{"formula": "amorphous In-Ga-Zn oxide (In:Ga:Zn = 4:2:3)", "case": "O atom (bonded to 3 In and 1 Zn at 2.04 to 2.23 Å), defect-free, quenched sample 6", "xc": "LAK on r²SCAN geometries", "remark": "such values missed their lab check; a learned potential made the glass", "oxygen-17 quadrupolar coupling C_Q [MHz]": -1.15}
{"formula": "CuAu-ordered GaAlAs2", "sg": "P-4m2", "case": "F on As's site, an ordered alloy", "xc": "r²SCAN with HSE06 band edges", "E_ZPL (electron capture, initial charge +2) [eV]": 1.06, "Franck-Condon shift dFC for capture of an electron by a center of charge +2 [eV]": 0.35, "⟨ħω⟩ (e⁻ capture, initial q = +2) [meV]": 18, "S (Huang–Rhys, lower bound) for e⁻ capture at q = +2": 19.3, "classical CC-diagram barrier to nonradiative electron trapping by a defect of charge +2 [eV]": 0.37, "FWHM at 300 K of the luminescence from electron capture by a centre of charge +2 [eV]": 0.32}
{"formula": "Rh(EtCp)(chd) adsorbed on Rh(211)", "case": "chd: 1,3-cyclohexadiene", "xc": "rev-vdW-DF2", "change in zero-point vibrational energy (ZPVE) upon adsorption [eV]": -0.18, "adsorbate net charge from Bader charge analysis [e]": -0.16, "work-function difference between the surface with and without the adsorbate, one adsorbate per 1.78 nm² [eV]": -0.89, "highest harmonic vibrational frequency of the adsorbate [cm^-1]": 3122}
{"formula": "a-GaZnO (Ga:Zn = 1:5)", "case": "O atom (bonded to 2 Ga and 1 Zn; 3.55 Å from the defect) at an O vacancy (charge +2; the missing O was bonded to 1 Ga and 2 Zn; nearest metals Zn at 2.3 Å, Zn at 2.6 Å, Zn at 2.7 Å, Zn at 2.7 Å and Ga at 3.1 Å)", "xc": "DFT-r2SCAN", "remark": "not checked against measurements; a learned potential made the glass; includes a lasting rearrangement of the glass; without the cell's charged background, about 0.2 eV higher per unit of positive charge; with the core hole its sign may differ", "initial-state O 1s core-level shift (CLS) from the mean O binding energy in the defect-free film [eV]": 0.50, "initial-state O 1s core-level binding energy shift relative to the same atom in the defect-free structure [eV]": 0.30}
{"formula": "monoclinic HfO2", "sg": "P21/c", "case": "Si on Hf's site next to interstitial Li, charge -1, C1 symmetry, local vibrational mode: the only one, mainly a stretch of O-Si", "xc": "PBEsol at r²SCAN's lattice", "remark": "its lab check passed, but had no case like this; may lie within the host's longitudinal optical band", "vibrational frequency in the harmonic approximation [cm^-1]": 808}
{"formula": "SiO2 (amorphous, surface OH: 4.1 nm⁻²)", "case": "band of the rock of CH3 bonded to C (mixed with the rock of CH3 bonded to N; the highest in wavenumber of 3 such; 3 modes per cell) at the reacting site before the step O-H* + O-Hf(NEtMe)3* → (O)2Hf(NEtMe)2* + HNEtMe (earlier: Hf(NEtMe)4 binds at O-H and loses NEtMe as HNEtMe), cell covering 1.5 square nanometres", "xc": "rev-vdW-DF2", "remark": "not checked against measurements; one small patch, and a learned potential made the glass", "out-of-plane IR intensity per cell [km/mol]": 2.4}
{"formula": "amorphous Ta2O5 with 4.7 OH per nm²", "case": "HfCl4 adsorbed on a full inhibitor layer of ethanol (bound by EtOH + OH* → C2H5O* + H2O; 4.7 per nm²), 1.27 nm² cell", "xc": "transition-state theory on optB88-vdW//r²SCAN+rVV10", "remark": "not checked against measurements; one patch of a glass that a learned potential made; the slab has a lower form; with estimated vibrations", "decadic logarithm of the molecular desorption rate constant in s⁻¹ at 150 °C": 10.9, "decadic logarithm of the molecular desorption rate constant in s⁻¹ at 250 °C": 12.0, "decadic logarithm of the molecular desorption rate constant in s⁻¹ at 350 °C": 12.7}
{"formula": "gaseous Ir(dmae)", "case": "name: (2-dimethylaminoethoxo)iridium", "xc": "ωB97M-V without VV10//ωB97X-D3(BJ)", "total dipole moment [D]": 4.89}
{"formula": "gaseous ZnMe(OSiH3)", "case": "name: methyl(siloxo)zinc", "xc": "r²SCAN-D4//ωB97X-D3(BJ)", "remark": "not checked against measurements", "vertical IP [eV]": 9.84, "adiabatic ionization energy [eV]": 9.61, "adiabatic electron affinity [eV]": 0.21, "negative-ion vertical detachment energy [eV]": 1.23}
{"formula": "AlMeCl2 adsorbed on bare Ru(0001)", "case": "coverage 0.99 per nm², intact", "xc": "rev-vdW-DF2", "remark": "the same calculation in r2SCAN+rVV10 missed its lab check; counts from the monomer, though the vapour can be largely dimers; at best metastable, as a reacted form is lower in r2SCAN+rVV10", "binding energy to the surface (negative if bound) [eV]": -2.25}
{"formula": "cubic Laves phase Al2Y", "xc": "DFT-r2SCAN", "remark": "not checked against measurements", "spin-summed Fermi surface area [Å⁻²]": 17.5, "Fermi velocity averaged over the Fermi surface [×10⁵ m/s]": 4.96, "density of states at the Fermi level [states/(eV atom)]": 0.579}
{"formula": "amorphous In-Ga-Zn oxide (In:Ga:Zn = 1:2:1)", "case": "O atom (bonded to 3 Ga; 2.98 Å from the defect) at an O vacancy (charge 0; the missing O was bonded to 2 Ga and 1 Zn; nearest metals Ga at 1.5 Å, Ga at 1.6 Å, Zn at 2.1 Å, Zn at 3.4 Å and Ga at 3.5 Å)", "xc": "HSE06 on r²SCAN geometries", "remark": "such values missed their lab check; a learned potential made the glass", "oxygen-17 quadrupolar coupling C_Q [MHz]": 4.50}
{"formula": "C (carbon)", "sg": "Fd-3m, #227", "case": "defect pair of a native carbon interstitial and a native carbon interstitial, charge -1, spin 1/2, about C1 symmetry, nucleus: C with 4 C at 1.50 to 1.55 Å, 2.54 Å from the atom with the most spin", "xc": "DFT-HSE06", "isotropic ¹³C hyperfine coupling constant [MHz]": 29.3, "b(¹³C) (where A∥ = a + 2b) [MHz]": 2.62, "atomic spin population (Voronoi partitioning) [electrons]": 0.023, "s-orbital spin population in the atom's PAW sphere [electrons]": 0.004, "p-orbital spin population in the atom's PAW sphere [electrons]": 0.013}
{"formula": "amorphous In-Ga-Zn oxide (In:Ga:Zn = 3:1:2)", "case": "O atom (bonded to 1 In, 2 Ga and 1 Zn; 2.63 Å from the defect) at interstitial H (charge -1; as H on metal; nearest metals Zn at 1.7 Å, Ga at 1.8 Å, In at 2.6 Å, Ga at 3.2 Å and Zn at 3.2 Å)", "xc": "DFT-r2SCAN", "remark": "not checked against measurements; a learned potential made the glass; usually not the lowest form at this charge; without the cell's charged background, about 0.2 eV higher per unit of positive charge; with the core hole its sign may differ", "initial-state O 1s core-level shift (CLS) from the mean O binding energy in the defect-free film [eV]": -0.75, "initial-state O 1s core-level binding energy shift relative to the same atom in the defect-free structure [eV]": -0.20}
{"formula": "polar o-Hf0.5Zr0.5O2 with 6.25% of the cations replaced by Ge", "case": "(111) thin film, in-plane biaxial strain 0%, one Hf15Zr15Ge2O64 quasirandom supercell, homogeneous ferroelectric switching along the polar/spacer layer-exchange path", "xc": "DFT-r2SCAN", "remark": "not checked against measurements", "energy of the switched state referenced to the as-built state, dopants staying on the same sites [meV per formula unit]": 0.0, "spontaneous polarisation along c, taken as half the switched charge [μC/cm²]": 41.4}
{"formula": "polar orthorhombic (Pca21) HfO2 with Mg on 3.12% of the cation sites and compensating vacancies on 1.56% of the O sites", "case": "(001) film at -3% biaxial strain, one quasi-random Hf31MgO63 cell, uniform polarization reversal with oxygen crossing the cation planes, through Pbcm", "xc": "DFT-r2SCAN", "remark": "the same calculation in r2SCAN+rVV10 missed its lab check; real films switch at far lower fields", "intrinsic Ec from the steepest slope of the path (forward) [MV/cm]": 20.8, "intrinsic Ec from the steepest slope of the path (backward) [MV/cm]": 20.2}